First-principles data

Within HSE06 on r2SCAN geometries, a Zn atom (bonded to 4 O at 1.91 to 2.05 Å) in a-InGaZnO4 (cooling rate 270 K/ps) (non-defective cell, melt-quench realization 3) (remark: such values missed their lab check; a learned potential made the glass; the sign means little, as η is near 1) is found to have a quadrupole coupling C_Q of ⁶⁷Zn of 10.5 MHz.